Calculated properties

r²SCAN predicts that GaO3Sc (P63/mmc) (non-spin-polarized) has an average volume per atom of 11.0 Å3/atom. optB86b-vdW gives Cl6ISb (C2/m) an average volume per atom of 31.2 Å3/atom. r²SCAN predicts that HfO5Y2 (C2/m) has a calculated direct gap E_g^dir of 4.74 eV. HSE06 predicts that As4BaCa3Ti (P-43n) has a calculated direct gap E_g^dir of 1.89 eV and a calculated energy gap including spin-orbit interaction of 1.84 eV. r2SCAN+U gives Ac2MnNiO6 (Fm-3m) an average volume per atom of 12.1 Å3/atom. r2SCAN+rVV10 predicts that Au2CoTe5 (P21/m) has a net spin moment of 0.00 μB/atom. r²SCAN predicts that beryllium diboride (F-43m) has a net spin moment of 0.00 μB/atom. r²SCAN predicts that AlN5Ti3 (P3m1) has a calculated density of 4.16 g/cm^3, an energy above the convex hull of competing phases of 70 meV atom⁻¹, an atomization energy per atom of 6.24 eV/atom and a density of states at the Fermi energy of 0.26 per eV per atom. r2SCAN+rVV10 gives LaWO5 (P-1) an E_form of -2.80 eV/atom. r2SCAN+rVV10 predicts that Hf4S5 (Pmn21) has an E_form of -1.72 eV/atom. r2SCAN+rVV10 predicts that Cu2PSe4 (I-42m) has an average volume per atom of 21.9 Å3/atom. r2SCAN+rVV10 gives Ba3BiKPb (Pmc21) a net spin moment of 0.00 μB/atom.